Calculated properties

| crystal | case | method | remark | reacting Ru···N separation at the transition state [Å] | shortest of 4 reacting Ru–C distances in the TS geometry [Å] | longest reacting Ru–C bond distance in the transition-state structure, of 4 [Å] |
|---|---|---|---|---|---|---|
| clean TiN(100) | reaction [C6H6N]* + Ru(cymene)(chd) → [C6H6N]Ru(cymene)* + chd (Ru(cymene)(chd) = (1,3-cyclohexadiene)(p-cymene)ruthenium) at a full inhibitor layer of aniline (bound by aniline → C6H6N* + ½ H2; 4.5 per nm²), less one molecule per cell,, 1.78 nm² cell | r²SCAN+rVV10 | a spectator ligand has slipped on or left its metal; an unconfirmed saddle | 2.33 | 2.16 | 3.10 |